crystal  case  method  remark  result
an isolated pair of neutral Os and Hg atoms  lowest electronic state found, spin-unrestricted  scalar-relativistic ωB97M-V  unlike r2SCAN's  net number of unpaired spins (2 Å apart) 2
isolated neutral Tc–Re atom pair  different orbitals for different spins, lowest state found  scalar-relativistic MP2  unlike r2SCAN's  net number of unpaired spins (2 Å apart) 0.00
isolated neutral Re–Os atom pair  different orbitals for different spins, lowest state found  scalar-relativistic r²SCAN  -  net number of unpaired spins (1.6 Å apart) 3; net number of unpaired spins (1.8 Å apart) 3; net number of unpaired spins (2 Å apart) 3
an isolated pair of neutral Lu atoms  lowest electronic state found, spin-unrestricted  scalar-relativistic MP2  unlike r2SCAN's  net number of unpaired spins (1.2 Å apart) 0.00; net number of unpaired spins (1.8 Å apart) 0.00